Relaxed structures from a DFT study of these cases:
- N on Si's site with added H near the interface of Si3N4 on Si(001)
- N on Si's site near the interface of Si3N4 on Si(001)

They can include metastable forms and reference structures, such as a clean host or a free molecule. Learned potentials proposed many of the starting structures, and made any amorphous part.

A periodic cell (H18N73Si162, charge -1), relaxed in r2SCAN:
253
Lattice="11.5491 0 0 0 11.5491 0 0.5542 0.4135 28.1478" pbc="T T T"
H 7.16 2.567 0.025
N 6.825 3.536 0.073
N 11.377 5.028 0.086
Si 6.544 8.951 0.062
N 6.531 10.64 0.13
H 0.095 5.984 0.29
N 3.998 3.939 0.468
N 4.129 0.219 0.571
Si 9.69 0.456 0.811
Si 9.906 4.552 0.992
Si 9.7 8.467 0.981
Si 2.443 3.469 1.159
Si 5.586 3.806 1.248
Si 2.521 11.522 1.246
Si 2.779 7.732 1.344
Si 5.612 11.416 1.424
Si 5.175 7.837 1.557
Si 9.934 2.365 2.237
Si 2.091 5.677 2.374
Si 9.741 6.387 2.388
Si 5.825 5.817 2.549
Si 9.604 10.204 2.494
Si 5.922 1.919 2.613
Si 2.125 9.646 2.592
Si 2.226 1.808 2.715
Si 5.674 9.68 2.942
Si 7.982 2.179 3.72
Si 0.154 6.072 3.734
Si 0.167 2.136 3.818
Si 7.831 6.051 3.776
Si 11.616 9.891 3.797
Si 3.903 5.806 3.952
Si 7.784 9.855 3.954
Si 4.069 1.903 4.117
Si 3.798 9.741 4.241
Si 0.16 4.11 5.122
Si 7.917 4.085 5.132
Si 11.65 0.218 5.245
Si 7.828 0.291 5.203
Si 0.107 7.941 5.188
Si 7.803 7.886 5.234
Si 4.02 3.928 5.325
Si 3.848 7.754 5.416
Si 3.893 11.63 5.583
Si 9.823 4.066 6.546
Si 9.707 0.147 6.591
Si 2.039 4.026 6.58
Si 6.006 4.032 6.574
Si 5.888 7.849 6.605
Si 9.731 7.925 6.563
Si 5.96 0.178 6.682
Si 1.888 0.115 6.834
Si 1.898 7.929 6.757
Si 9.818 2.119 7.903
Si 9.825 5.997 7.922
Si 2.03 2.142 7.996
Si 5.976 2.138 7.983
Si 2.049 5.931 7.964
Si 5.971 5.94 7.963
Si 5.937 9.758 7.979
Si 9.843 9.803 7.952
Si 1.846 9.761 8.344
Si 4.012 2.141 9.301
Si 7.924 2.138 9.309
Si 4.015 5.964 9.291
Si 7.908 5.963 9.304
Si 11.727 6.057 9.341
Si 7.898 9.746 9.254
Si 3.998 9.77 9.321
Si 11.696 2.004 9.354
N 0.774 9.734 9.819
Si 0.318 11.369 10.521
Si 4.067 0.173 10.61
Si 0.362 8.135 10.617
Si 7.932 11.699 10.568
Si 4.014 4.067 10.673
Si 7.902 4.067 10.692
Si 11.73 4.061 10.698
Si 4.074 7.852 10.711
Si 7.926 7.86 10.698
Si 6.012 0.218 11.912
Si 9.9 11.575 11.851
Si 2.15 0.181 11.952
Si 5.941 4.083 12.026
Si 9.918 7.878 11.977
Si 2.119 4.078 12.075
Si 9.833 4.062 12.056
Si 2.179 7.85 12.119
Si 5.99 7.83 12.085
Si 9.891 2.005 13.165
Si 2.174 2.097 13.326
Si 5.932 2.122 13.296
Si 9.825 9.757 13.346
Si 2.138 9.855 13.347
Si 6.017 9.868 13.27
Si 5.93 5.915 13.538
Si 9.886 5.963 13.49
Si 2.173 5.932 13.576
Si 7.932 1.995 14.468
Si 11.761 2.015 14.568
Si 4.099 10.019 14.585
Si 7.898 9.73 14.671
Si 11.747 9.777 14.699
Si 4.064 2.184 14.765
Si 7.885 5.86 14.858
Si 11.797 5.93 14.956
Si 4.067 5.924 15.09
Si 7.886 11.72 15.9
Si 7.929 3.735 16.019
Si 4.154 8.211 15.974
Si 11.673 11.723 16.006
Si 4.045 0.284 16.123
Si 11.741 3.79 16.069
Si 7.802 7.853 16.134
Si 11.866 7.977 16.232
Si 4.028 3.801 16.543
H 9.636 9.783 17.136
Si 9.713 0.676 17.271
Si 9.829 3.15 17.266
Si 9.767 8.293 17.3
Si 2.383 8.678 17.387
Si 6.064 11.704 17.368
Si 2.017 11.788 17.392
Si 5.939 8.522 17.46
Si 6.212 3.219 17.608
Si 1.832 3.31 17.714
N 6.117 10.133 18.161
N 2.129 10.247 18.256
N 6.317 1.552 18.439
N 1.647 1.642 18.475
N 2.796 7.438 18.549
H 6.418 6.69 18.844
N 5.685 7.39 18.761
N 9.829 3.997 18.861
N 6.678 4.334 18.922
N 1.359 4.523 18.93
H 11.607 7.183 18.892
H 6.856 10.099 18.876
N 4.041 5.105 19.429
Si 4.203 6.839 19.41
N 11.147 9.886 19.441
Si 9.944 11.152 19.39
Si 1.377 7.335 19.534
Si 9.837 8.708 19.609
Si 8.25 4.066 19.657
Si 11.352 4.25 19.749
Si 1.261 10.147 19.785
Si 0.798 1.367 20.039
N 8.763 10.074 20.115
N 10.684 0.867 20.22
Si 6.434 1.685 20.2
Si 5.394 4.3 20.166
Si 2.492 4.893 20.252
H 10.062 1.651 20.383
N 1.651 8.732 20.548
N 7.84 2.621 20.603
N 0.516 2.924 20.649
N 5.12 2.705 20.681
N 1.76 6.33 20.811
N 1.604 11.535 20.801
H 4.007 10.249 20.871
N 9.307 7.759 20.985
H 6.149 8.69 21.004
N 8.409 5.048 21.074
N 4.169 7.169 21.191
N 10.965 5.066 21.263
N 6.003 0.564 21.495
Si 2.59 7.721 21.532
H 6.532 5.791 21.599
Si 8.362 9.218 21.594
N 5.798 5.096 21.653
Si 9.608 6.148 21.681
N 6.634 9.224 21.725
N 3.103 4.369 21.804
N 3.998 10.396 21.882
Si 11.256 3.482 22.035
Si 8.307 3.59 21.984
Si 4.896 1.799 22.142
Si 4.3 5.695 22.207
Si 2.661 11.473 22.227
Si 5.711 10.574 22.286
N 3.18 1.576 22.351
N 9.79 2.775 22.376
H 11.588 8.767 22.495
Si 2.51 3.104 22.827
H 11.019 11.565 22.801
N 11.303 7.968 23.051
N 2.409 8.079 23.116
N 0.824 3.036 23.21
N 8.966 9.536 23.23
N 9.289 6.409 23.42
N 7.992 3.805 23.696
N 5.44 2.032 23.809
Si 9.813 8.08 23.835
N 2.098 10.841 23.804
N 10.889 11.518 23.811
N 8.22 0.941 23.855
Si 9.104 2.41 23.896
N 4.222 5.938 23.911
Si 1.103 7.429 23.934
N 6.053 10.819 23.998
N 1.356 5.785 24.08
H 4.437 7.922 24.23
Si 9.224 11.077 24.183
Si 2.667 9.248 24.319
Si 6.584 0.879 24.443
N 3.08 3.525 24.367
H 0.596 5.272 24.519
Si 8.384 5.317 24.483
Si 2.822 5.199 24.738
N 4.301 8.819 24.688
Si 11.979 2.747 24.834
Si 0.797 11.541 24.775
N 7.037 6.295 24.889
Si 5.49 5.633 25.024
N 10.273 2.508 25.067
Si 4.461 2.79 25.067
N 1.398 8.434 25.327
Si 5.555 9.766 25.286
N 1.287 1.489 25.53
N 10.087 8.396 25.558
N 5.23 4.133 25.795
N 11.931 4.091 25.892
N 8.798 10.834 25.858
N 9.086 4.861 26.024
N 11.883 10.715 26.147
N 6.564 1.004 26.187
N 3.913 1.728 26.311
Si 10.294 3.713 26.256
N 6.971 8.836 26.281
Si 11.655 9.037 26.267
Si 6.758 7.073 26.45
Si 8.806 9.222 26.363
N 2.8 5.335 26.477
N 4.733 10.578 26.511
N 5.182 6.513 26.569
Si 2.293 1.719 26.943
Si 5.021 0.629 27.002
H 4.038 10.028 26.998
Si 7.986 11.937 27.039
Si 4.423 5.059 27.073
Si 1.399 4.578 27.155
H 10.274 3.242 27.637
Si 8.559 5.071 27.701
N 7.779 6.579 27.694
Si 11.978 11.081 27.829
N 9.019 1.329 27.901
N 2.035 3.184 27.935
N 11.583 9.251 28.03
N 2.019 11.887 27.995
H 8.368 7.306 28.089
H 2.951 8.322 28.059
N 8.825 9.002 28.071

A periodic cell (H18N73Si162, charge -1), relaxed in r2SCAN:
253
Lattice="11.5491 0 0 0 11.5491 0 0.5542 0.4135 28.1478" pbc="T T T"
H 7.191 2.592 0.018
N 6.862 3.563 0.066
N 11.405 5.046 0.093
Si 6.564 8.965 0.055
N 6.558 10.654 0.131
H 0.132 5.999 0.296
N 4.046 3.972 0.479
N 4.162 0.235 0.58
Si 9.713 0.475 0.806
Si 9.924 4.583 0.986
Si 9.717 8.485 0.982
Si 2.487 3.491 1.158
Si 2.552 11.542 1.25
Si 5.641 3.842 1.254
Si 2.819 7.758 1.346
Si 5.651 11.436 1.427
Si 5.212 7.863 1.565
Si 9.96 2.397 2.221
Si 2.132 5.704 2.372
Si 9.767 6.416 2.39
Si 9.631 10.227 2.492
Si 5.986 1.947 2.599
Si 5.882 5.867 2.581
Si 2.165 9.669 2.596
Si 2.271 1.836 2.712
Si 5.721 9.7 2.954
Si 8.031 2.203 3.743
Si 0.184 6.098 3.715
Si 0.201 2.2 3.779
Si 7.894 6.122 3.836
Si 0.099 9.927 3.784
Si 3.942 5.85 3.957
Si 7.832 9.882 3.979
Si 4.139 1.969 4.08
Si 3.84 9.774 4.242
Si 7.931 4.123 5.138
Si 0.181 4.152 5.118
Si 0.162 0.291 5.183
Si 7.886 0.303 5.244
Si 0.168 7.965 5.159
Si 4.042 3.972 5.324
Si 7.905 7.968 5.341
Si 3.897 7.792 5.43
Si 4.003 0.153 5.517
Si 9.83 4.129 6.533
Si 9.816 0.245 6.596
Si 2.057 4.098 6.577
Si 6.019 4.061 6.58
Si 5.933 7.877 6.637
Si 6.009 0.198 6.71
Si 1.999 0.266 6.682
Si 1.924 7.965 6.74
Si 9.901 7.975 6.676
Si 9.814 2.209 7.908
Si 2.025 2.209 7.978
Si 5.972 2.166 7.992
Si 2.021 5.979 7.995
Si 5.969 5.956 7.984
Si 9.851 5.999 7.979
Si 5.966 9.773 8.019
Si 1.73 9.95 8.092
Si 10.101 9.953 8.06
N 11.682 10.35 8.879
Si 11.677 2.118 9.342
Si 3.993 2.161 9.293
Si 7.913 2.159 9.316
Si 3.997 5.974 9.296
Si 7.901 5.968 9.324
Si 3.881 9.783 9.313
Si 8 9.754 9.345
Si 11.718 5.931 9.419
Si 11.691 11.507 10.279
Si 4.007 0.179 10.59
Si 7.885 0.181 10.601
Si 11.716 4.018 10.739
Si 3.991 4.071 10.681
Si 7.888 4.07 10.716
Si 3.98 7.851 10.721
Si 7.915 7.828 10.761
Si 11.748 7.831 10.764
Si 9.868 11.548 11.834
Si 2.014 11.624 11.818
Si 5.942 0.2 11.914
Si 5.915 4.072 12.036
Si 2.102 4.033 12.096
Si 9.806 4.025 12.092
Si 2.083 7.737 12.135
Si 9.852 7.697 12.109
Si 5.923 7.82 12.081
Si 9.851 1.957 13.177
Si 2.104 1.999 13.263
Si 5.886 2.101 13.298
Si 9.801 9.692 13.314
Si 2.067 9.79 13.29
Si 5.974 9.848 13.274
Si 2.156 5.871 13.62
Si 5.883 5.896 13.554
Si 9.791 5.863 13.608
Si 7.887 1.95 14.473
Si 11.728 1.976 14.566
Si 4.031 9.989 14.553
Si 3.998 2.129 14.738
Si 7.874 9.701 14.656
Si 11.707 9.743 14.688
Si 7.806 5.79 14.925
Si 11.764 5.881 14.983
Si 4.031 5.873 15.12
Si 7.854 11.677 15.907
Si 7.876 3.673 16.045
Si 4.115 8.183 15.958
Si 11.645 11.684 16.004
Si 4.012 0.244 16.113
Si 11.722 3.746 16.078
Si 7.772 7.825 16.134
Si 11.839 7.945 16.233
Si 3.999 3.749 16.541
H 9.609 9.758 17.137
Si 9.687 0.643 17.27
Si 9.804 3.112 17.267
Si 9.739 8.268 17.299
Si 5.907 8.495 17.446
Si 2.356 8.652 17.386
Si 6.032 11.663 17.376
Si 1.99 11.758 17.39
Si 6.179 3.158 17.621
Si 1.814 3.277 17.717
N 6.073 10.096 18.17
N 2.111 10.221 18.258
N 6.291 1.502 18.458
N 1.627 1.611 18.479
N 2.773 7.415 18.551
N 5.663 7.351 18.737
H 6.376 6.626 18.774
N 9.815 3.965 18.861
N 6.66 4.296 18.919
N 1.347 4.499 18.931
H 11.587 7.162 18.907
H 6.812 10.059 18.883
N 4.026 5.081 19.429
Si 4.185 6.814 19.4
N 11.132 9.869 19.447
Si 9.93 11.135 19.392
Si 1.36 7.315 19.541
Si 9.822 8.692 19.606
Si 8.236 4.04 19.654
Si 11.339 4.224 19.746
Si 1.248 10.127 19.789
Si 0.785 1.345 20.043
N 8.747 10.059 20.116
N 10.671 0.848 20.226
Si 6.426 1.66 20.21
Si 5.382 4.278 20.165
Si 2.48 4.872 20.254
H 10.051 1.633 20.39
N 7.832 2.599 20.611
N 1.637 8.713 20.555
N 5.114 2.684 20.688
N 0.511 2.904 20.655
N 1.754 6.311 20.817
N 1.596 11.516 20.808
H 4.008 10.227 20.879
N 9.302 7.747 20.988
H 6.138 8.66 21.035
N 8.402 5.031 21.069
N 4.164 7.156 21.182
N 10.959 5.05 21.257
N 6.002 0.549 21.512
Si 2.586 7.705 21.532
N 5.794 5.08 21.646
H 6.529 5.773 21.582
Si 8.358 9.206 21.596
Si 9.601 6.134 21.673
N 6.63 9.207 21.742
N 3.102 4.358 21.808
N 3.997 10.384 21.889
Si 11.257 3.473 22.037
Si 8.305 3.576 21.984
Si 4.894 1.787 22.151
Si 4.3 5.685 22.2
Si 2.659 11.463 22.226
Si 5.709 10.562 22.295
N 3.179 1.564 22.363
N 9.791 2.767 22.38
H 11.601 8.755 22.482
Si 2.513 3.097 22.834
H 11.035 11.563 22.805
N 11.316 7.968 23.053
N 2.421 8.072 23.119
N 0.828 3.038 23.217
N 8.974 9.535 23.23
N 9.298 6.406 23.413
N 7.998 3.804 23.7
N 5.447 2.031 23.813
Si 9.824 8.079 23.829
N 2.105 10.836 23.809
N 10.901 11.521 23.815
N 8.229 0.94 23.857
Si 9.112 2.411 23.902
N 4.232 5.935 23.907
Si 1.112 7.427 23.937
N 6.059 10.818 24.006
N 1.366 5.784 24.089
H 4.447 7.925 24.241
Si 9.236 11.077 24.179
Si 2.675 9.244 24.319
Si 6.594 0.879 24.442
N 3.089 3.523 24.374
H 0.604 5.269 24.521
Si 8.395 5.321 24.475
Si 2.836 5.199 24.741
N 4.309 8.822 24.698
Si 11.989 2.747 24.843
Si 0.81 11.542 24.778
N 7.05 6.302 24.883
Si 5.503 5.64 25.017
N 10.282 2.514 25.073
Si 4.476 2.795 25.07
N 1.41 8.432 25.331
Si 5.563 9.771 25.294
N 1.302 1.491 25.537
N 10.101 8.398 25.557
N 5.246 4.14 25.795
N 11.948 4.087 25.908
N 8.817 10.84 25.858
N 9.108 4.88 26.014
N 6.582 1.009 26.187
N 11.902 10.717 26.152
N 3.933 1.734 26.318
Si 10.306 3.723 26.256
N 6.986 8.846 26.284
Si 11.67 9.04 26.269
Si 6.774 7.083 26.44
Si 8.824 9.229 26.359
N 2.821 5.342 26.481
N 4.752 10.583 26.526
N 5.198 6.525 26.561
Si 2.314 1.728 26.947
Si 8.008 0.397 27.035
Si 5.044 0.637 27.008
H 4.044 10.041 27.004
Si 4.449 5.071 27.073
Si 1.421 4.586 27.162
H 10.263 3.263 27.64
Si 8.589 5.099 27.688
N 7.795 6.597 27.686
Si 12.003 11.087 27.832
N 9.04 1.341 27.898
N 2.071 3.198 27.942
N 11.604 9.258 28.035
N 2.043 11.897 28.003
H 8.381 7.329 28.079
H 2.99 8.354 28.062
N 8.845 9.014 28.069

A periodic cell (H18N73Si162, net moment 1 μB), relaxed in r2SCAN:
253
Lattice="11.5491 0 0 0 11.5491 0 0.5542 0.4135 28.1478" pbc="T T T"
H 7.175 2.563 0.026
Si 6.55 8.948 0.05
N 6.84 3.533 0.08
N 11.392 5.027 0.096
N 6.542 10.638 0.133
H 0.097 5.991 0.277
N 4.012 3.938 0.471
N 4.139 0.221 0.573
Si 9.7 0.458 0.804
Si 9.914 4.557 0.987
Si 9.707 8.47 0.975
Si 2.456 3.463 1.154
Si 5.599 3.803 1.248
Si 2.531 11.52 1.241
Si 2.789 7.728 1.337
Si 5.622 11.412 1.421
Si 5.185 7.837 1.552
Si 9.944 2.366 2.229
Si 2.102 5.672 2.365
Si 9.751 6.391 2.385
Si 5.832 5.819 2.547
Si 9.612 10.207 2.489
Si 5.933 1.912 2.615
Si 2.136 9.641 2.584
Si 2.238 1.804 2.712
Si 5.679 9.677 2.941
Si 7.996 2.176 3.721
Si 0.165 6.065 3.722
Si 0.178 2.142 3.807
Si 7.843 6.045 3.771
Si 0.075 9.888 3.782
Si 3.91 5.802 3.947
Si 7.794 9.852 3.947
Si 4.079 1.903 4.114
Si 3.804 9.738 4.238
Si 0.169 4.109 5.119
Si 7.919 4.082 5.132
Si 0.132 0.217 5.223
Si 7.828 0.282 5.203
Si 0.138 7.938 5.168
Si 7.798 7.885 5.226
Si 4.025 3.926 5.321
Si 3.857 7.751 5.408
Si 3.905 11.628 5.577
Si 9.828 4.062 6.537
Si 9.756 7.853 6.527
Si 9.742 0.203 6.567
Si 2.046 4.028 6.576
Si 6.008 4.031 6.571
Si 5.891 7.842 6.607
Si 5.964 0.184 6.686
Si 1.901 0.13 6.826
Si 1.911 7.921 6.753
Si 9.623 9.787 7.822
Si 9.819 2.138 7.922
Si 9.822 5.97 7.939
Si 5.972 2.143 7.985
Si 2.034 2.15 7.994
Si 2.052 5.928 7.964
Si 5.966 5.934 7.965
Si 5.917 9.758 7.969
Si 1.838 9.767 8.325
Si 4.01 2.147 9.303
Si 7.916 2.144 9.313
Si 4.012 5.963 9.293
Si 7.897 5.955 9.308
Si 11.73 6.05 9.338
Si 7.837 9.742 9.326
Si 3.986 9.773 9.331
Si 11.701 2.02 9.354
N 0.633 9.746 9.709
Si 0.3 11.38 10.517
Si 4.062 0.181 10.612
Si 7.924 0.172 10.59
Si 0.331 8.143 10.597
Si 4.011 4.069 10.677
Si 7.897 4.066 10.703
Si 11.728 4.065 10.711
Si 4.065 7.849 10.713
Si 7.913 7.833 10.723
Si 2.141 0.179 11.95
Si 5.998 0.221 11.927
Si 9.893 11.578 11.867
Si 5.934 4.084 12.033
Si 9.908 7.877 11.99
Si 2.117 4.08 12.08
Si 9.828 4.064 12.063
Si 5.972 7.829 12.101
Si 2.16 7.862 12.108
Si 9.886 2.01 13.176
Si 2.162 2.097 13.326
Si 5.924 2.125 13.305
Si 2.126 9.858 13.35
Si 6.011 9.868 13.279
Si 9.818 9.757 13.356
Si 5.919 5.912 13.547
Si 9.879 5.961 13.501
Si 2.158 5.94 13.573
Si 7.925 1.994 14.474
Si 11.755 2.014 14.575
Si 4.09 10.021 14.586
Si 7.891 9.73 14.68
Si 11.739 9.778 14.707
Si 4.052 2.183 14.768
Si 7.876 5.861 14.864
Si 11.79 5.932 14.963
Si 4.053 5.929 15.091
Si 7.882 11.721 15.906
Si 7.925 3.736 16.023
Si 4.147 8.214 15.975
Si 11.666 11.723 16.012
Si 4.039 0.285 16.125
Si 11.739 3.791 16.073
Si 7.799 7.853 16.14
Si 11.861 7.978 16.238
Si 4.019 3.802 16.545
H 9.634 9.785 17.131
Si 9.708 0.677 17.277
Si 9.826 3.152 17.269
Si 9.763 8.296 17.305
Si 2.379 8.679 17.392
Si 6.059 11.704 17.372
Si 2.013 11.788 17.396
Si 5.934 8.522 17.462
Si 6.208 3.219 17.611
Si 1.829 3.31 17.718
N 6.11 10.133 18.161
N 2.127 10.247 18.256
N 6.313 1.554 18.438
N 1.645 1.643 18.475
N 2.792 7.436 18.548
H 6.416 6.69 18.842
N 5.679 7.385 18.754
N 9.828 3.998 18.86
N 6.676 4.333 18.921
N 1.357 4.524 18.93
H 11.604 7.181 18.895
H 6.839 10.1 18.885
N 4.039 5.102 19.427
Si 4.199 6.836 19.41
N 11.146 9.888 19.44
Si 9.943 11.154 19.397
Si 1.374 7.333 19.536
Si 9.836 8.711 19.614
Si 8.249 4.067 19.658
Si 11.351 4.25 19.751
Si 1.26 10.147 19.789
Si 0.799 1.368 20.043
N 8.762 10.077 20.119
N 10.685 0.87 20.222
Si 6.435 1.686 20.203
Si 5.392 4.3 20.168
Si 2.491 4.891 20.255
H 10.063 1.653 20.393
N 1.65 8.731 20.548
N 7.841 2.621 20.602
N 5.121 2.703 20.682
N 0.52 2.926 20.651
N 1.761 6.328 20.812
N 1.606 11.535 20.802
H 4.011 10.247 20.873
N 9.309 7.76 20.986
H 6.144 8.675 21.024
N 8.409 5.049 21.074
N 4.17 7.169 21.188
N 10.966 5.066 21.264
N 6.006 0.563 21.496
Si 2.591 7.721 21.532
H 6.534 5.792 21.596
Si 8.362 9.217 21.598
N 5.799 5.097 21.651
Si 9.609 6.149 21.681
N 6.635 9.222 21.73
N 3.107 4.369 21.805
N 4.001 10.396 21.884
Si 11.258 3.484 22.037
Si 8.309 3.59 21.984
Si 4.898 1.798 22.144
Si 4.302 5.696 22.207
Si 2.664 11.473 22.227
Si 5.713 10.574 22.287
N 3.183 1.576 22.353
N 9.792 2.775 22.376
H 11.594 8.765 22.493
Si 2.513 3.105 22.829
H 11.024 11.568 22.801
N 11.309 7.968 23.051
N 2.414 8.078 23.117
N 0.828 3.038 23.212
N 8.97 9.537 23.233
N 9.292 6.41 23.42
N 7.995 3.806 23.697
N 5.445 2.032 23.81
Si 9.819 8.08 23.834
N 2.103 10.84 23.805
N 10.893 11.52 23.812
N 8.225 0.941 23.857
Si 9.108 2.411 23.897
N 4.227 5.938 23.912
Si 1.107 7.428 23.933
N 6.057 10.82 24
N 1.361 5.785 24.084
H 4.441 7.923 24.232
Si 9.23 11.078 24.183
Si 2.671 9.247 24.318
Si 6.59 0.88 24.443
N 3.085 3.525 24.37
H 0.599 5.272 24.519
Si 8.388 5.319 24.481
Si 2.828 5.199 24.74
N 4.304 8.819 24.691
Si 11.983 2.746 24.836
Si 0.802 11.54 24.773
N 7.042 6.298 24.89
Si 5.495 5.634 25.023
N 10.276 2.509 25.069
Si 4.467 2.791 25.066
N 1.405 8.433 25.328
Si 5.558 9.768 25.285
N 1.29 1.488 25.532
N 10.094 8.394 25.558
N 5.238 4.132 25.796
N 11.937 4.089 25.898
N 8.806 10.835 25.86
N 9.091 4.865 26.024
N 11.889 10.713 26.146
N 6.571 1.003 26.189
N 3.919 1.729 26.313
Si 10.298 3.715 26.254
N 6.979 8.836 26.287
Si 11.662 9.036 26.264
Si 8.815 9.222 26.36
N 2.807 5.333 26.482
Si 6.764 7.071 26.45
N 4.744 10.576 26.519
N 5.188 6.513 26.572
Si 2.3 1.718 26.94
Si 5.028 0.63 27.001
H 4.034 10.031 26.991
Si 7.992 11.936 27.037
Si 4.433 5.058 27.073
Si 1.407 4.576 27.157
H 10.268 3.248 27.638
Si 8.565 5.073 27.698
N 7.779 6.577 27.702
Si 11.988 11.079 27.825
N 9.022 1.329 27.907
N 2.043 3.182 27.94
N 11.593 9.25 28.031
N 2.026 11.886 27.995
H 8.375 7.305 28.085
H 2.959 8.322 28.054
N 8.833 8.999 28.07
